DFT results

Compound; Symmetry; Functional; Volume [Å³/atom]
ordered Li2Mg0.5Zn0.5O2; P-3m1; r²SCAN; 8.5